vacuum-separated HfO2 (111) slab containing 3 cation layers and constructed from the monoclinic structure (space group P21/c), each face losing 4 O per 49 Å² and gaining 2 F for every O lost by r2SCAN+rVV10 (remark: not checked against measurements) => mean bond length of F bound to 3 cations (inside the film) 2.25 Å, mean Bader charge of F bound to 3 cations (inside the film) -0.79 e